{"compound": "AlH(CH3)2* + IrF6* -> AlH(CH3)2F* + IrF5* on Al/Ir-terminated IrAl (110)", "method": "rev-vdW-DF2", "remark": "this method puts whole depositions too far uphill; a bond is so stretched that an adsorbate may be little more than its pieces; the surface itself rearranges", "reaction energy E_rxn, non-interacting separate adsorbates [eV]": -3.08}
{"compound": "SiH4* + F* -> SiH3* + HF* on W (110)", "method": "rev-vdW-DF2", "remark": "not checked against measurements", "reaction energy E_rxn, non-interacting separate adsorbates [eV]": 1.26}
{"compound": "bond scission of adsorbed CH2C(O)O that gives CHC(O)O* and H* on rhodium (111)", "method": "r2SCAN+rVV10//rev-vdW-DF2", "remark": "not checked against measurements; the slab's lower magnetic state isn't used", "reaction energy E_rxn, non-interacting separate adsorbates [eV]": 0.34}
{"compound": "otherwise clean GaAs(110)", "system": "reaction CH3* + H* → CH4(g) (recombinative desorption) at two bonded surface atoms (Ga-CH3 and As-H), 1.35 nm² cell", "method": "r2SCAN+rVV10", "remark": "not checked against measurements", "overall reaction energy, products separated [eV]": -0.15, "ΔE(ads. products), pre-desorption reaction energy [eV]": -0.33, "desorption energy of the gaseous product [eV]": 0.18}
{"compound": "amorphous SiO2 with 4.1 OH per nm²", "system": "reaction O-H* + Hf(MeCp)2Me(OMe) → O-Hf(MeCp)2Me* + MeOH (Hf(MeCp)2Me(OMe) = methoxo(methyl)bis(methylcyclopentadienyl)hafnium) at a full inhibitor layer of butylphosphonic acid (bound by BuPO3H2 + OH* → PC4H10O3* + H2O; 3.4 per nm²), 1.45 nm² cell", "method": "HSE06-D3(BJ)//r2SCAN+rVV10", "remark": "not checked against measurements; one patch of a glass that a learned potential made; the separated products may be too high; the slab has a lower form", "overall reaction energy, separated reactants to separated products [eV]": 2.31}
{"compound": "the reaction cyclo[C(CHCH)CHCHCHCH]* → cyclo[C(CHC)CHCHCHCH]* + H* on Ru(0001)", "method": "r2SCAN+rVV10//rev-vdW-DF2", "remark": "not checked against measurements", "reaction energy E_rxn, non-interacting separate adsorbates [eV]": -0.29}
{"compound": "bond-breaking step that turns adsorbed CH3N into adsorbed CH2N plus hydrogen adatom on Al/Rh-terminated RhAl(110)", "method": "optB88-vdW//rev-vdW-DF2", "remark": "not checked against measurements", "reaction energy E_rxn, non-interacting separate adsorbates [eV]": 0.14}
{"compound": "reaction Ti(N(CH3)2)* → Ti(CH3NCH2)* + H* on Al-terminated Al3Ti(110)", "method": "optB88-vdW//rev-vdW-DF2", "remark": "this method puts whole depositions too far uphill; the program warned about an electronic state", "reaction energy E_rxn, non-interacting separate adsorbates [eV]": 0.09}